Ca3C3Cl2 (space group Cmcm) by HSE06 hybrid DFT → calculated band-gap energy 2.00 eV
PtS₂ (platinum disulfide) (space group R3̄m) by r2SCAN+rVV10 → calculated band-gap energy 1.49 eV [experiment: PtS2 (P-3m1): band gap = 0.95 eV]
CeZrTaN₃ (space group P2₁/m) by HSE06 hybrid DFT → calculated band-gap energy 0.00 eV
CuBi (space group Pmma) by r2SCAN+rVV10 → calculated band-gap energy 0.00 eV [experiment: CuBi (NiAs type, P63/mmc): band gap = 0 eV (a metal, no gap)]
Rb₄RhTeCl₁₂ (space group P4/mmm) by HSE06 hybrid DFT → calculated band-gap energy 0.00 eV
Ca2RuZn2 (space group Immm) by r2SCAN meta-GGA → calculated band-gap energy 0.00 eV
LaPtPO (space group P4/nmm) by HSE06 hybrid DFT → calculated band-gap energy 0.00 eV
C₈H₅N₄NaO₄ (space group P1̄) by HSE06 hybrid DFT → calculated band-gap energy 2.43 eV
CsTlAgBr₆ (space group C2) by HSE06 hybrid DFT → calculated band-gap energy 1.23 eV
NbTeSe₂ (space group P2/m) by HSE06 hybrid DFT → calculated band-gap energy 0.00 eV
BiCuSnS₄ (space group Imma) by HSE06 hybrid DFT → calculated band-gap energy 0.33 eV
Yb2GaPO6 (space group I4/m) by HSE06 hybrid DFT → calculated band-gap energy 0.35 eV